1. titanium-doped zinc blende Zn0.67Mg0.33O, 2.08% of cation sites, with vacancy compensation on 2.08% of cation sites, stress-free, one quasi-random Zn30Mg16TiO48 cell: HSE06 on r²SCAN+rVV10 geometries (remark: not checked against measurements) relative energy (wurtzite phase = 0) 39.1 meV per formula unit
2. monoclinic β-Ga2O3 (C2/m) with 2.78% of the O atoms replaced by H (1.6×10²¹ cm⁻³), periodic array of neutral dopants, site beside 3 Ga (1 of them tetrahedral), at the undoped r2SCAN lattice, site symmetry m, no spin-orbit coupling: TASK on r²SCAN geometries (remark: not checked against measurements; another form is close in energy, and other methods may prefer it) Fermi level position above the conduction band edge of the undoped host in the rigid-band approximation (RBA) at the same electron count 1.279 eV, rigid-band DOS at EF of the host at the same n-type carrier concentration 2.4e+21 per eV per cm³